| crystal | case | theory | remark | result |
|---|---|---|---|---|
| NH2-functionalized Si(100)-(2×1) with one NH2/H pair on each dimer, identically oriented throughout the row | reaction N-H* + GaMe3 → N-GaMe2* + CH4 (first ligand exchange), in-plane supercell area of 1.18 nm² | r2SCAN+rVV10 | - | Δμ_z per cell at the TS relative to the surface before reaction (z along the outward normal) -0.14 e Å; Hirshfeld charge at the TS geometry of the N atom taking part in the reaction -0.29 e; Hirshfeld charge at the TS geometry of the H atom taking part in the reaction 0.05 e; Hirshfeld charge at the TS geometry of the Ga atom taking part in the reaction 0.43 e; Hirshfeld charge at the TS geometry of the C atom taking part in the reaction -0.23 e; change in outward dipole moment per cell from the pre-reaction to the post-reaction surface (any gaseous product removed) -0.18 e Å |
| amorphous SiO2 surface with 4.1 fluorine atoms per square nanometer | etch step (*O)2SiF2 + CH3F(g) → (*O)SiF3 + *OCH3 (CH3F breaking the Si-O back bond), site: Si, initial bonds: F 1.56 Å, F 1.58 Å, O 1.60 Å, O 1.61 Å, bond broken: 1.61 Å, cell area: 1.45 nm² | r2SCAN+rVV10 | one patch of a glass that a learned potential made; one site of one small amorphous model; the surface is metastable, as it has a lower form | transition-state shift in the cell's outward dipole moment, referenced to the surface before the step 0.26 e Å; shift in the cell's outward dipole moment in the adsorbed-product state, referenced to the surface before the step 0.04 e Å |